Computed values

crystal, space group, system, theory, remark, result
Zn3CdO8, R-3, -, DSH, "doubtful: the step to a band edge, which was taken from another method's bands, may not hold here", calculated energy gap 5.5 eV
Al2Ca3Te6, R3, -2% biaxial strain parallel to (0001), PBEsol+D3, -, mean atomic volume 34 Å3/atom